DFT results

Compound; Symmetry; System; Theory; Remark; Result
AgLu₂AsSe₂; #119; -; GGA-PBEsol; without LO-TO splitting; highest zone-center phonon 203 cm-1
ZnTeO₄; #13; -; PET-OMAD-S (machine-learned potential); -; lowest optical phonon at the zone centre (negative if imaginary) 113.5 cm⁻¹
TaV₂Si₆; #21; at the lattice parameters of TaNb₂Si₆; HSE; -; density of states within about 0.2 eV of the Fermi level 0.353 states/eV per atom
SrRu₂O₆; #162; [11̄00]–[0001] shear strain: +1.5%; PET-OMAD-S (machine-learned potential); -; lowest optical phonon at the zone centre (negative if imaginary) 121.3 cm⁻¹